[r2SCAN molecular dynamics] rearranged form of amorphous Si3N4 with NH2 and NH, one impact of a neutral 5 eV H atom, incident along the normal, aimed at a point 0.1 Å from the highest Si atom, on a line that passes 0.60 Å from H 0.7 Å above the top and 0.66 Å from N at the top, slab at 0 K, depths below the host's highest atom, negative above it (remark: one trajectory, not a mean; a learned potential made the glass): depth of the incident particle at 12 fs = -0.49 angstrom, depth of the incident particle at 15.6 fs = -0.02 angstrom, depth of the incident particle at 67.9 fs = -0.92 angstrom, depth of the incident particle at 123.2 fs = -0.10 angstrom, depth of the incident particle at 165.7 fs = -0.76 angstrom, depth of the incident particle at 230 fs = 0.24 angstrom